Calculated properties

When an O_As-H_i pair in zinc blende GaAs (F-43m, cubic) (charge +1, spin 1/2, about Cs symmetry, nucleus: As with 4 Ga at 2.45 Å, 6.09 Å from the atom with the most spin, mean of 2 alike) is calculated with r2SCAN on HSE06 geometries (remark: this charge is never the stable one; the isotropic part lacks core polarization; in a test radical the isotropic part was over 25% off the all-electron value), the ⁷⁵As isotropic hyperfine coupling constant a_iso is 36.2 MHz and the b(⁷⁵As) (anisotropic hf term, A∥ = a + 2b) is 6.54 MHz.
We ran r2SCAN+rVV10//rev-vdW-DF2 on the reaction SiF3* → SiF2* + F* on Ir(100) (remark: the same calculation in rev-vdW-DF2 missed its lab check) and found that its E_TS − E_IS, with the adsorbed reactant as initial state is 1.29 eV.
When an Al_Hf center in HfO2 (P42/nmc, tetragonal) is calculated with r2SCAN with HSE06 band edges (remark: the host's gap may be too narrow; the carriers probably lie mostly on the host's atoms; this method missed its lab check), the (+1/-1) CTL above the VBM is 1.42 eV and the (+1/-1) CTL below the CBM is 4.95 eV.
When an additional He atom in a-Ti35Al15N50 (in one cell, at the highest saddle of the easiest endless path, with nearby atoms Ti 1.81, Ti 1.93, N 2.02, N 2.08 Å away, without zero-point energy) is calculated with RPBE on rescaled r2SCAN geometries (remark: not checked against measurements; for H in metallic glasses such barriers are mostly above the measured ones; a learned potential made the glass), the permeation activation energy E_perm per helium atom, from the gas phase is 2.97 eV and the diffusion barrier is 1.93 eV.
We ran PBE0-D3(BJ)//ωB97X-D3(BJ) on the CO⁺ + Mn(SiH3)(CO)3 + 2e⁻ fragmentation channel of gas-phase Mn(SiH3)(CO)4 under electron impact (remark: not checked against measurements; the double hybrid and the other functionals disagree; a ground state's spin is unsure) and found that its reaction threshold energy from thermochemistry at 0 K is 15.51 eV.
When the reaction Si-N + H2S → Si-SH + H-N of one molecule with one Si-N bond in vitreous Si2N2O (at one 1.69 Å bond picked as typical, with the attacked Si bonded to 3 N and 1 O, and the leaving N to 3 Si at angles of 121° and 139° to the bond) is calculated with PBE0-D3(BJ) on r2SCAN+rVV10 geometries (remark: a learned potential made the glass; the attacked bond doesn't fully break), the calculated Γ-point band gap of the cell at the transition state is 5.29 eV and the calculated zone-centre energy gap of the cell at the product geometry is 5.32 eV.
We ran PBEsol on HSE06 geometries on a Hg_Si center in β-Si3N4 (P63/m, hexagonal) (charge -3, spin 1/2, about Cs symmetry, nucleus: N with 3 Si at 1.74 to 1.75 Å, 3.33 Å from the atom with the most spin, mean of 2 alike) (remark: this charge is never the stable one) and found that its isotropic part of the nitrogen-14 hyperfine tensor is 3.11 MHz, its dipolar hyperfine coupling T of ¹⁴N (A∥ = A_iso + 2T) is 0.87 MHz, its C_Q(¹⁴N) is -2.26 MHz and its site spin magnetisation (Voronoi-cell integration) is 0.027 electrons.
When C at a vacancy trap on the W sublattice of WN (Pm-3m, cubic) (C next to 5 W) is calculated with RPBE on rescaled r2SCAN geometries (remark: not checked against measurements), the vacancy trapping energy of interstitial carbon neglecting zero-point energy (positive when trapping is favorable) is 1.04 eV and the trapping energy of interstitial carbon at the vacancy (positive if trapping is favourable, including r2SCAN zero-point energy) is 1.04 eV.
When the gas-phase dissociation CoCp(CO)(OH2) → CoCp(OH2) + CO is calculated with ωB97M-V//ωB97X-D3(BJ) (remark: not checked against measurements; a ground state's spin is unsure), the BDE(0 K) is 1.25 eV.
When thermal ALD of Cu on Cu(111) from Cu(hfac)(cod), then SiH(CH3)3 (doses: 10 Pa for 2 s then 100 Pa for 10 s, with 5 s purges, cod: 1,5-cyclooctadiene, hfac: hexafluoroacetylacetonate) is calculated with a mean-field microkinetic model on rev-vdW-DF2 (worse than guessing on published processes) (remark: this model missed its lab check; the precursor already loosens a ligand as it lands; the model has no sink for the precursor's carbon, so any that stays limits growth; no growth of Cu, with solid C favoured; that may be false, as this functional puts deposition too far uphill), the net Cu growth per cycle at 300 °C is 0.00 atoms/nm² and the net Cu growth per cycle at 400 °C is 0.00 atoms/nm².
When a near-interface V_P at the HfO2/InP(001) interface, In-terminated (8.0 Å into the InP from interface 1, the upper cation-terminated (001) face of InP against HfO2, at a site bonded to 4 In) is calculated with TASK (remark: one site in one model; one charge is only metastable; not converged with the cell's size; the same calculation in HSE06 missed its lab check), the (+3/+1) charge transition level above the VBM of InP is -0.16 eV and the (+2/+1) charge transition level above the VBM of InP is -0.42 eV.
We ran GGA-PBEsol on Ge at the coincidence interface of Rh(111) with N-terminated TiN(111) (one solute atom per 1.00 nm², matched at 16:13 surface cells, rotated by 13.9°, TiN strained by -0.4% and -0.4%) (remark: not checked against measurements; an idealized interface, with no sites tried inside the TiN) and found that its minimum segregation energy over all sites, relative to a substitutional site in bulk Rh (negative if bound) is -0.18 eV.